Calculated properties

## antipolar orthorhombic (Pbca) ZrO2 with Nb on 6.25% of the cation sites and N on 3.12% of the anion sites, stress-free, one quasi-random Zr30Nb2O62N2 cell
r2SCAN+rVV10 results
average Bader charge of Nb: 2.74 e
average Bader charge of Zr: 2.69 e
average Bader charge of O: -1.34 e
average Bader charge of N: -1.52 e

## bare InP(110), reaction SiH3(NiPr2) → SiH3* + NiPr2* (dissociative adsorption), 1.47 nm² cell
HSE06-D3(BJ)//r2SCAN+rVV10 results
remark: not checked against measurements
adsorption energy before reaction, E(adsorbed) − E(separated): -1.04 eV
reaction energy ΔE, separated reactants → product: -0.64 eV
reaction energy for the lowest-energy site found, from separated reactants to product: -0.75 eV

## V_As–O complex near the interface of Al<sub>2</sub>O<sub>3</sub> with As-terminated GaAs(001), in the GaAs, 0.7 Å away from interface 1 with Al<sub>2</sub>O<sub>3</sub>, top (001) face, arsenic termination
r²SCAN results
remark: one site in one model; a metastable level in HSE06; the glass itself may hold the carrier; the same calculation in HSE06 missed its lab check
E(+1/0) − E<sub>V</sub>, with E<sub>V</sub> of GaAs: 0.53 eV
E(0/-1) − E<sub>V</sub>, with E<sub>V</sub> of GaAs: 0.11 eV

## clean InAs(110) surface, Al atom (in C2H6Al; bonded to 2 C, and to 2 As of the surface) of the adsorbed product of the step AlMe3 → AlMe2* + Me*, at a coverage of 0.64/nm²
HSE06 ΔSCF on r2SCAN+rVV10 geometries results
remark: its lab check passed, but had no case like this; its calibration, in a metal, may not carry over; the product may have lower forms
BE(Al 2p3/2) relative to E<sub>vac</sub> of the surface prior to adsorption (single-line experimental calibration): 77.80 eV

## otherwise clean InAs(110) surface, reaction Cl* → Cl(g) (desorption of a radical) at a surface In atom, next to an unterminated As atom, 1.57 nm² supercell
rev-vdW-DF2//r2SCAN+rVV10 results
remark: not checked against measurements
calculated desorption energy: 2.61 eV

## (100) surface of β-ZrF<sub>4</sub>, ligand transfer F* + SiCl4 → Cl* + SiFCl3, which hands Cl to a top Zr atom (originally bonded to 6 F; already with 1 Cl in place of as many F), 1.54 nm² surface cell
r2SCAN+rVV10 results
equilibrium length of the newly formed Cl-Zr bond in the optimized product structure: 2.63 Å

## OH⁻-mediated Si–Ge bond scission in the SiGe model cluster Si(SiH<sub>3</sub>)<sub>2</sub>(OH)-GeH<sub>3</sub> in water, 3 added explicit waters, c(etchant) = 1 mol/L, along the associative path
PBE0-D3(BJ)/SMD//B3LYP-D4 results
remark: this method missed its lab check; no saddle was found, so a constrained structure stands in for it
Gibbs free energy of TS2 (Si–Ge bond cleavage) relative to the separated reactants at 25 °C: 8.9 kJ mol⁻¹

## Al-N bond breaking by H3PO4(aq) in AlN modeled as an AlCl2(H2O)-NHAl(OH)2(H2O) cluster, 3 added explicit waters, c(etchant) = 1 mol/L, via initial addition of the new group to the metal
ωB97M-V/SMD//B3LYP-D4 results
remark: this method missed its lab check; includes the metal's uptake of water; the metal may hold too few waters; forms with a further bridge, which can be much lower, were left out
ΔG of the reactant complex vs. separated reactants (25 °C): -29.9 kJ mol⁻¹
free energy of the Al–O bond-forming transition state TS1 relative to the isolated reactants at 25 °C: -9.1 kJ mol⁻¹
Gibbs free energy change from the separated reactants to the bond-intact intermediate bearing a new non-water ligand on the metal center at 25 °C: -50.3 kJ mol⁻¹
Gibbs free energy of TS2 (Al–N bond cleavage) relative to the separated reactants at 25 °C: 8.7 kJ mol⁻¹
Gibbs free energy of the product complex relative to the separated reactants at 25 °C: -111.6 kJ mol⁻¹

## a free-standing (0001) film of 6 cation layers cut from hexagonal (P-3m1) La2O3, indexed on a 3.9 × 3.9 × 6.1 Å cell, 2×2 cell, bare, doped with 1 Si for La and 1 N for O per 53 Å² cell, dopants in the middle layers
LDA on r2SCAN+rVV10 geometries results
remark: not checked against measurements
solution energy (taking up α-cristobalite and NH3 and giving off hexagonal La2O3 and H2O): 3.444 eV per Si
absolute value of the change in the vacuum potential jump on dopant incorporation: 0.27 eV

## thermal ALD of RuAl on Al/Ru-terminated RuAl(110) from RuCp2, then AlH3(N(CH3)3), doses: 10 Pa for 2 s then 100 Pa for 10 s, with 5 s purges
a mean-field microkinetic model on rev-vdW-DF2 (worse than guessing on published processes) results
remark: this model missed its lab check; the model has no sink for the precursor's carbon, so any that stays limits growth; the cycles deposit an excess of the co-reactant's metal, with solid Al4C3 favoured; the co-reactant alone keeps depositing its own metal
net Al atom uptake per ALD cycle at 100 °C: 3.4e+06 atoms/nm²
net Ru atom uptake per ALD cycle at 100 °C: 0.00 atoms/nm²

## gaseous GeHF2, name: difluorogermyl radical
G0W0@ωB97X-D3(BJ)//ωB97X-D3(BJ) results
remark: not checked against measurements
ionization energy of occupied level 7, counted from the highest, degenerate levels grouped: 15.8 eV
ionization energy of occupied level 8, counted from the highest, degenerate levels grouped: 16.1 eV
ionization energy of occupied level 9, counted from the highest, degenerate levels grouped: 16.4 eV
ionization energy of occupied level 10, counted from the highest, degenerate levels grouped: 19.2 eV
ionization energy of occupied level 11, counted from the highest, degenerate levels grouped: 19.7 eV
ionization energy of occupied level 12, counted from the highest, degenerate levels grouped: 36.3 eV

## amorphous Hf2Si2O5N2, reaction Hf-O + HCl → Hf-Cl + H-O of one molecule with one Hf-O bond, mean over 3 typical bonds
r2SCAN on r2SCAN+rVV10 geometries results
remark: the same calculation in r2SCAN+rVV10 missed its lab check on reaction energies; a learned potential made the glass; the search is unsure in glasses with a metal; many such bonds gave no path; at some sites the attacked bond doesn't fully break; at some sites it includes a lasting rearrangement of the glass
energy of reaction from the separated gas molecule and glass, negative when energetically favored: 0.48 eV

## thermal Ru ALD on Ru(0001) with Ru(hfac)2(CO)<sub>2</sub> as the precursor and O<sub>3</sub> as the co-reactant, doses: 10 Pa for 2 s then 100 Pa for 10 s, with 5 s purges, hfac: hexafluoroacetylacetonate
a mean-field microkinetic model on RPBE//rev-vdW-DF2 (worse than guessing on published processes) results
remark: this model missed its lab check; the model has no sink for the precursor's carbon, so any that stays limits growth; no growth of Ru, with solid RuO2 favoured; that may be false, as this functional puts deposition too far uphill
net Ru atom uptake per ALD cycle at 100 °C: 0.00 atoms/nm²
net Ru atom uptake per ALD cycle at 200 °C: 0.00 atoms/nm²
net Ru atom uptake per ALD cycle at 300 °C: 0.00 atoms/nm²

## alpha-Al2O3 (R-3c), Ga on Al's site next to a vacancy of O, charge +1, spin 1/2, about C1 symmetry, nucleus: O with 3 Al at 1.84 to 1.97 Å and 1 Ga at 1.90 Å, 1.9 Å from the atom with the most spin
HSE06 results
remark: this charge is never the stable one
¹⁷O principal hyperfine coupling constant (smallest in magnitude): -13.9 MHz
intermediate-magnitude principal value of the ¹⁷O hyperfine tensor: -14.0 MHz
largest-magnitude principal value of the ¹⁷O hyperfine tensor: -30.1 MHz
A<sub>iso</sub>^core(¹⁷O): 4.04 MHz

## pristine (0001) facet of Co, ordered monolayer of the sulfonic acid C6H6O3S (R-SO3H → RSO3* + ½ H2, R = phenyl)
BEEF-vdW on rev-vdW-DF2 geometries results
remark: not checked against measurements; a small difference, which magnifies errors
reaction energy per additional molecule as coverage goes from 3.17 to 3.81 nm⁻² (negative if favourable): -1.7 eV
reaction energy per additional molecule as coverage goes from 3.81 to 4.76 nm⁻² (negative if favourable): -0.6 eV

## non-crystalline As<sub>2</sub>Se<sub>3</sub>, one CO2 molecule, most favorable site in one cell, center to nearest glass atom 3.07 Å before insertion, shortest contact after insertion 3.29 Å for O–Se, no thermal motion
r2SCAN+rVV10 results
remark: a learned potential made the glass
harmonic vibrational frequency of the guest's 7th highest mode with the glass atoms frozen: 70 1/cm
harmonic vibrational frequency of the guest's 8th highest mode with the glass atoms frozen: 60 1/cm
harmonic vibrational frequency of the guest's 9th highest mode with the glass atoms frozen: 40 1/cm

## gaseous Cu(OH)(iPr-amd), name: (N,N'-diisopropylacetamidinato)(hydroxo)copper
binary-encounter-Bethe (BEB) theory on G0W0 levels//ωB97X-D3(BJ) results
remark: not checked against measurements
total ionisation cross section σ<sub>ion</sub> for 8 eV electrons: 0.0228 Å²
total ionisation cross section σ<sub>ion</sub> for 10 eV electrons: 0.387 Å²
total ionisation cross section σ<sub>ion</sub> for 12 eV electrons: 1.19 Å²
total ionisation cross section σ<sub>ion</sub> for 15 eV electrons: 3.74 Å²
total ionisation cross section σ<sub>ion</sub> for 20 eV electrons: 9.77 Å²
total ionisation cross section σ<sub>ion</sub> for 30 eV electrons: 19.1 Å²

## amorphous In-Ga-Zn-O (In:Ga:Zn = 1:4:1), O atom (bonded to 3 Ga and 1 Zn; to 2 Ga and 1 Zn without the defect; 2.92 Å from the defect) at an O vacancy (charge +2; the missing O was bonded to 3 Ga; nearest metals Ga at 2.4 Å, Ga at 2.8 Å, Ga at 2.9 Å, Ga at 3.2 Å and Ga at 3.3 Å)
r²SCAN results
remark: not checked against measurements; a learned potential made the glass; includes a lasting rearrangement of the glass; without the cell's charged background, about 0.2 eV higher per unit of positive charge; with the core hole its sign may differ
initial-state oxygen 1s core-electron binding energy minus its mean value in the film without defects: 0.05 eV
O 1s binding energy shift in the initial-state approximation, relative to the same atom without the defect: 0.58 eV

## β-Si<sub>3</sub>N<sub>4</sub> (No. 176), Hf<sub>Si</sub>–O<sub>i</sub>, charge -1, spin 1/2, about C1 symmetry, nucleus: Si with 4 N at 1.76 to 1.85 Å and 1 O at 1.79 Å, 1.79 Å from the atom with the most spin
PBEsol on HSE06 geometries results
remark: this charge is never the stable one; the isotropic part lacks core polarization
²⁹Si a<sub>iso</sub>: 20.6 MHz
silicon-29 dipolar hyperfine coupling constant (A∥ − A<sub>iso</sub>)/2: -0.94 MHz

## Zr substituting for Hf at the (011) twin boundary in monoclinic HfO<sub>2</sub>, charge state 0, one solute atom per 1.13 nm²
DD-PBE0 results
remark: not checked against measurements; the cut leaves faces that lie above the crystal's plain ones
Rice-Wang change in cleavage work per impurity atom (negative when embrittling), impurity at its minimum-energy site on either cleaved surface: -0.11 eV

## aqueous acid attack by H<sub>3</sub>O⁺ on cluster-modeled SiGe (GeH(OH)<sub>2</sub>-SiH<sub>3</sub>) with hydrolytic Ge-Si bond rupture, 3 extra explicit H2O, [etchant] = 1 M, dissociative mechanism
ωB97M-V/C-PCM//B3LYP-D4 results
remark: this method missed its lab check; no saddle was found, so a constrained structure stands in for it; probably too high, as the hydronium must stay beside the bond
ΔG<sub>TS2</sub> relative to the free reactants (Ge-O bond forming, T = 25 °C): 141.6 kJ mol⁻¹

## α-cristobalite SiO2(101) with 4.9 single silanols per nm², band of the Si-O stretch of O bonded to Hf and Si (mixed with the Hf-O stretch of O bonded to Hf and Si; one mode per cell) at the reacting site after the step O-Hf(OMe)3* + H2S → O-Hf(OMe)2(SH)* + MeOH (earlier: Hf(OMe)4 monomer binds at O-H and loses OMe as MeOH), 1.6 nm² cell
r2SCAN+rVV10 results
remark: the product may have lower forms
mean bond length ⟨r⟩ of the stretching bonds: 1.601 Å
longitudinal interatomic force constant (Cartesian IFC) of the bond: 27.3 eV/Å²
fraction of the band's vibrational character from the assigned motion: 56 %

## 4H-SiC, Mg<sub>Si</sub>–O<sub>i</sub>, 4H polytype, charge -1, spin 1/2, on the quasi-cubic site of Si, about Cs symmetry, nucleus: Si with 4 C at 1.81 to 1.88 Å, 1.81 Å from the atom with the most spin, mean of 2 alike
HSE06 results
∫(ρ↑ − ρ↓) dV over the atom's Voronoi cell: 0.007 electrons
N<sub>s</sub>↑ − N<sub>s</sub>↓ in the atom's PAW sphere: -0.004 electrons
p-projected spin magnetization within the atom's PAW sphere: -0.010 electrons
atomic d spin population ρ<sub>d</sub> (PAW sphere): 0.012 electrons

## amorphous gallium zinc oxide with an atomic Ga:Zn ratio of 1:1, O atom (bonded to 1 Ga and 2 Zn; 3.34 Å from the defect) at interstitial H (charge -1; as H on metal; nearest metals Ga at 1.5 Å, Zn at 2.8 Å, Zn at 2.9 Å, Ga at 3.1 Å and Ga at 3.2 Å)
r²SCAN results
remark: not checked against measurements; a learned potential made the glass; usually not the lowest form at this charge; without the cell's charged background, about 0.2 eV higher per unit of positive charge; with the core hole its sign may differ
initial-state oxygen 1s core-electron binding energy minus its mean value in the film without defects: -0.45 eV
O 1s binding energy shift in the initial-state approximation, relative to the same atom without the defect: 0.08 eV

## CHOH adsorbed on Ir(111) precovered with 1.9 (MeCp) per nm², 1.61 nm² cell
r2SCAN+rVV10//rev-vdW-DF2 results
remark: the same calculation in rev-vdW-DF2 missed its lab check on clean surfaces
formation energy relative to CH<sub>4</sub>(g), H<sub>2</sub>O(g) and H<sub>2</sub>(g): 1.16 eV

## amorphous In-Ga-Zn oxide (In:Ga:Zn = 10:1:1), O atom (bonded to 2 In and 2 Zn; 2.93 Å from the defect) at an O vacancy (charge +2; the missing O was bonded to 2 In and 2 Zn; nearest metals Zn at 2.2 Å, In at 2.3 Å, In at 2.5 Å, Zn at 2.5 Å and In at 3.4 Å)
LAK on r2SCAN geometries results
remark: such values missed their lab check; a learned potential made the glass
electric quadrupole coupling constant C_Q of the O-17 nucleus: -1.90 MHz

## bare Ge(100), with buckled dimers (p(2×2)), gain peak (mostly the antisymmetric deformation of CH3 bonded to N; the lower in wavenumber of 2 such) in the infrared difference spectrum (after less before, reacting groups only, field normal to the surface, 20 cm-1 line width) of the step Hf(NMe2)4 → Hf(NMe2)3* + NMe2*, 1.3 nm² cell
r2SCAN+rVV10 results
remark: the product may have lower forms
harmonic frequency: 1470 1/cm

## diamond cubic Si, Al<sub>Si</sub>–Se<sub>Si</sub>, charge 0, spin 1/2, about C3v symmetry, nucleus: Si with 4 Si at 2.35 to 2.36 Å, 5.81 Å from the atom with the most spin, mean of 6 alike
PBEsol on HSE06 geometries results
remark: probably depends on the cell's size
∫(ρ↑ − ρ↓) dV over the atom's Voronoi cell: 0.008 electrons

## reaction HfH(NH2)CpCl* → Hf(NH2)CpCl* + H* on Hf/N-terminated HfN(100)
harmonic transition-state theory on optB88-vdW//rev-vdW-DF2 results
remark: the same calculation in rev-vdW-DF2 missed its lab check on barriers
200 °C forward rate constant, log10(k/s⁻¹): 3.8
300 °C forward rate constant, log10(k/s⁻¹): 5.5
400 °C forward rate constant, log10(k/s⁻¹): 6.7
log10 of the reverse reaction rate per site in s⁻¹ at unit coverages and 300 °C: 10.6

## interstitial oxygen near the interface between amorphous Al<sub>2</sub>O<sub>3</sub> and the underlying amorphous InGaZnO<sub>4</sub>, on the a-InGaZnO<sub>4</sub> side, 4.4 Å from interface 1, bonds: 2 O at charge +2, 2 Ga and 1 Zn at charge -2
HISS results
remark: one site in one model; includes a wider rearrangement of the stack; the defect moves or rebonds away from this site; not converged with the cell's size; the same calculation in HSE06 missed its lab check
E<sub>t</sub> − E<sub>v</sub> (0/-2), a-InGaZnO<sub>4</sub>: 2.17 eV

## InGaZnO<sub>4</sub> (No. 10), N<sub>O</sub>–Si<sub>Ga</sub>, ordered cation arrangement, O site bonded to 2 Ga and 2 Zn at 2.03 Å on average, net magnetization 1 μB (q = +3), 0 μB (q = +2)
r²SCAN results
remark: the pair isn't bound at some charges; one charge would lose its carrier to a band; from an extrapolated curve; such barriers missed their lab check, and real ones can be far lower
electron capture barrier E<sub>b</sub> (classical, CCD, initial charge state q = +3): 0.07 eV
ΔE<sub>b</sub> for e⁻ capture (Marcus), initial charge state +3: 0.11 eV
Marcus barrier for hole capture in charge state +2: 0.49 eV

## the reaction MoO2(acac)2* → MoO2(acac)* + acac* on Mo(321) precovered with 5.4 CH3 per nm², 1.67 nm² cell, acac: acetylacetonate
harmonic transition-state theory on rev-vdW-DF2 results
remark: this method missed its lab check on clean surfaces' barriers; the barrier may be far too high, as the path may not begin at the reactant's lowest pose; the layer rearranges into a higher form than its reference, and a lower one may exist; the search may have missed a lower arrangement of the layer; DFT didn't follow the whole path; may be too fast, as any rise to the separated fragments isn't counted
log10 of the unblocked reaction probability per gas-surface encounter at 300 °C (no blocking by the layer): 0.0